Simulation summary

We ran DFT (PBEsol) on rhombohedral LaBiFe2O6 (space group #155) (remark: doubtful: the cell and its end members may not have kept one structure) and found that its LaFeO3–BiFeO3 mixing energy (R-3c endmembers as reference) is -2.251 meV per atom.
When a neutral Au vacancy (site 2 of 4) in orthorhombic VAu6Cu (space group #47) (32 atoms per supercell) is calculated with AM05, the density of states within about 0.4 eV of the Fermi energy is 0.690 states/eV per atom, the total spin moment per cell is 0.000 μ_B and the highest spin moment of any atom is 2.538 μ_B.
When trigonal MgCd2Zn3S6 (space group #157) is calculated with DFT (PBEsol), the hole eff. mass (directional harmonic avg.) is 0.462 m_e, the isotropic shear modulus μ (Hill approximation) is 23.36 GPa, the modulus of elasticity (Hill average) is 62.78 GPa, the maximum zone-centre phonon frequency ω_max of the modelled cell is 371.3 1/cm, the MgZnS2–CdZnS2 mixing energy (P3m1 endmembers as reference) is -1.545 meV per atom and the Poisson's ratio νH in the Hill approximation is 0.344.
When orthorhombic MoNbSe4 (space group #51) is calculated with MACE-MPA-0 (machine-learned potential) (remark: doubtful: it includes the strain energy of another functional's geometry), the E_f is -0.74 eV atom⁻¹.
We ran GW (G0W0@r²SCAN) on LiH2N (space group C2/c) and found that its calculated Eg^dir is 5.239 eV.
We ran r2SCAN meta-GGA on a neutral Ag vacancy in tetragonal Zr4CoAg (space group #123) (24 atoms per supercell) and found that its density of states within about 0.4 eV of the Fermi energy is 0.695 states/eV per atom, its electron spin polarization in an energy window around EF is -3.15 %, its total spin moment per cell is 4.399 μ_B and its highest spin moment of any atom is 1.518 μ_B.
We ran DFT (PBEsol) on Hf2MoPt (space group Fm-3m) and found that its density of states within about 0.4 eV of the Fermi energy is 0.409 states/eV per atom.
We ran SOGGA on a monoclinic Cd3SeTe2(010) slab (space group #9) (slab thickness = 13.5 Å) (remark: doubtful: it includes the strain energy of another functional's geometry) and found that its γ_surf is 0.30 J m-2.
We ran r2SCAN meta-GGA on Hg replacing In in orthorhombic CaInCl3 (space group #63) (substituted fraction x = 1/6) and found that its total spin moment per cell is 1 μ_B and its highest spin moment of any atom is 0.481 μ_B.
We ran rVV10 on a neutral Ru vacancy (8-fold site) in tetragonal Nb2Ru3Al (space group #123) (pure-element reservoirs, 24-atom supercell) and found that its formation energy is 1.37 eV.
We ran HSE12s+SOC on the (001) surface of InGaAl2O6 (space group C2/c) (7.8 Å film) and found that its ionisation energy is 7.87 eV.
We ran r²SCAN+SOC on Al substituting for B in Mg2Rh5GaB2 (space group P4/mbm) (1 in 8) (remark: doubtful: it includes the strain energy of another functional's geometry) and found that its substitution energy E_sub is 0.85 eV.